First-principles data

hexagonal strontium chromium nitride (Sr3CrN3) (P63/m), +2% uniaxial strain parallel to [1-100] by PET-OMat-S (machine-learned potential) -> E(ε) − E(0) 0.938 meV/atom, tension-positive uniaxial stress 0.703 GPa
InSb-I, +2% uniaxial strain parallel to [001] by PET-OMat-S (machine-learned potential) -> E(ε) − E(0) 1.271 meV/atom, tension-positive uniaxial stress 0.558 GPa
β-CrPO4 (Cmcm), +3% equibiaxial strain in (001) by MACE-MPA-0 (machine-learned potential) (remark: not the ground state) -> E(ε) − E(0) 16.66 meV/atom, mean biaxial stress (tension positive) 7.971 GPa
monoclinic ordered Hg0.5Zn0.5S (Cm), (010) in-plane biaxial strain of +1.5%, no out-of-plane cell relaxation by SevenNet-l3i5 (machine-learned potential) -> E(ε) − E(0) 4.124 meV/atom, mean biaxial stress (tension positive) 1.819 GPa
In3TeSeS (Cm), -1% biaxial strain in the (100) plane by PET-MAD-S 1.6+D3(BJ) (machine-learned potential) -> E(ε) − E(0) 0.890 meV/atom, mean biaxial stress (tension positive) -0.486 GPa
trigonal copper aluminum telluride (CuAlTe2) (P3m1), (0001) in-plane biaxial strain of -3%, no out-of-plane cell relaxation by DFT (PBEsol) -> E(ε) − E(0) 21.42 meV/atom, mean biaxial stress (tension positive) -4.435 GPa
Bi2Al4O9 (Pbam), +2% biaxial strain in the (001) plane, other dimensions held by DFT (PBEsol) (remark: doubtful) -> E(ε) − E(0) 6.975 meV/atom
δ-GaSe, +4.5% equibiaxial strain in (0001) by MACE-MPA-0+D3(BJ) (machine-learned potential) -> E(ε) − E(0) 30.41 meV/atom, mean biaxial stress (tension positive) 4.078 GPa
tetragonal barium titanium tin oxide (Ba2TiSnO6) (P4/mmm), +2.4% uniaxial strain parallel to [001] by DFT (PBE) -> E(ε) − E(0) 4.644 meV/atom, tension-positive uniaxial stress 4.572 GPa
tetragonal Ba4BiAsSb2O12 (I4/mmm), +1% uniaxial strain parallel to [001] by PET-MAD-S 1.6 (machine-learned potential) -> E(ε) − E(0) 0.664 meV/atom, tension-positive uniaxial stress 1.382 GPa
Mo5Ag (P2/m), -1% uniaxial strain along [001] by EAM (force field) -> E(ε) − E(0) 1.386 meV/atom, tension-positive uniaxial stress -2.748 GPa
monoclinic ordered Hf0.5Zr0.5O2 (P21/m), -1% equibiaxial strain in (001) by DFT (PBEsol) -> E(ε) − E(0) 2.339 meV/atom, mean biaxial stress (tension positive) -3.242 GPa
rhombohedral yttrium aluminum oxide (YAlO3) (R-3c), -1.2% uniaxial strain parallel to [0001] by DFT (PBE) -> E(ε) − E(0) 1.494 meV/atom, tension-positive uniaxial stress -3.861 GPa
CuPt-ordered InAs0.5Sb0.5 (R3m), +1.6% equibiaxial strain in (11-20) by PET-OMat-S (machine-learned potential) -> E(ε) − E(0) 4.249 meV/atom, mean biaxial stress (tension positive) 1.238 GPa
orthorhombic Tl2Ga2SeTe3 (Fmm2), -1% equibiaxial strain in (100) by PET-OMat-S (machine-learned potential) -> E(ε) − E(0) 0.769 meV/atom, mean biaxial stress (tension positive) -0.421 GPa
orthorhombic vanadium niobium oxide (VNbO4) (Cmmm), +2.4% uniaxial strain parallel to [100] by MACE-MPA-0 (machine-learned potential) -> E(ε) − E(0) 7.026 meV/atom, tension-positive uniaxial stress 8.047 GPa
In2Ga2SSe3 (P3m1), +2.4% biaxial strain in the (0001) plane by vdW-DF -> E(ε) − E(0) 7.201 meV/atom, mean biaxial stress (tension positive) 1.534 GPa
rhombohedral yttrium gallium aluminum oxide (YGaAl2O6) (R32), +3% equibiaxial strain in (0001) by DFT (PBE) -> E(ε) − E(0) 21.51 meV/atom, mean biaxial stress (tension positive) 10.69 GPa
monoclinic ordered NiGe0.25Si0.75 (Pm), -1.2% equibiaxial strain in (010) by SevenNet-l3i5 (machine-learned potential) -> E(ε) − E(0) 1.229 meV/atom, mean biaxial stress (tension positive) -1.345 GPa
cubic BaZrO3 (Pm-3m), -1.6% biaxial strain in the (110) plane by PET-OMAD-S (machine-learned potential) -> E(ε) − E(0) 7.285 meV/atom, mean biaxial stress (tension positive) -5.119 GPa
Zr2CSn MAX phase, +0.75% equibiaxial strain in (0001) by SevenNet-0 (machine-learned potential) -> E(ε) − E(0) 0.931 meV/atom, mean biaxial stress (tension positive) 1.071 GPa
tetragonal ordered Rb0.5K0.5Cl (P4/mmm), uniaxial [100] strain of +1.5%, laterally clamped by MACE-MPA-0 (machine-learned potential) -> E(ε) − E(0) 0.746 meV/atom, tension-positive uniaxial stress 0.452 GPa
orthorhombic ordered AlAs0.75Sb0.25 (Pmm2), -0.8% equibiaxial strain in (100) by PET-MAD-S 1.6 (machine-learned potential) -> E(ε) − E(0) 1.245 meV/atom, mean biaxial stress (tension positive) -1.045 GPa
monoclinic SnCSi2O8 (C2), -2.25% equibiaxial strain in (001) by SCAN (remark: doubtful: it includes the strain energy of another functional's geometry) -> E(ε) − E(0) -2.189 meV/atom
monoclinic ordered Mg0.5Zn0.5Cl2 (C2/m), +0.8% equibiaxial strain in (100) by PBE+D3(BJ) -> E(ε) − E(0) 0.779 meV/atom, mean biaxial stress (tension positive) 0.708 GPa
SnSSe, 2D form, uniaxially strained in-plane by -1.5%, normal to a shortest lattice vector by CHGNet 0.3.0 (machine-learned potential) -> E(ε) − E(0) 0.591 meV/atom, uniaxial membrane stress (negative in compression) -0.284 N/m
orthorhombic Mg6Zn2Te7Se (Imm2), (001) in-plane biaxial strain of -2.25%, no out-of-plane cell relaxation by SevenNet-0 (machine-learned potential) -> E(ε) − E(0) 6.236 meV/atom, mean biaxial stress (tension positive) -2.689 GPa
Ce3ZrO8 (C2/m), +1.5% biaxial strain in the (100) plane by PET-OMat-S (machine-learned potential) -> E(ε) − E(0) 3.738 meV/atom, mean biaxial stress (tension positive) 3.030 GPa
orthorhombic Mg7SiN6 (Ibam), +0.8% equibiaxial strain in (001) by MACE-MPA-0+D3(BJ) (machine-learned potential) -> E(ε) − E(0) 1.056 meV/atom, mean biaxial stress (tension positive) 1.891 GPa
ordered In0.5Ga0.5S, 2D form, in-plane εxx = εyy = -1.5% by r2SCAN meta-GGA -> E(ε) − E(0) 4.637 meV/atom, mean in-plane stress (σxx + σyy)/2 (negative in compression) -1.586 N/m
cubic LaAlO3, [001], [110] shear strain component = +2.25% by DFT (PBE) -> E(ε) − E(0) 2.611 meV/atom, stress in shear 3.394 GPa
monoclinic Cd7SSe2Te4 (Cm), -0.8% equibiaxial strain in (001) by SevenNet-0 (machine-learned potential) -> E(ε) − E(0) 0.393 meV/atom, mean biaxial stress (tension positive) -0.251 GPa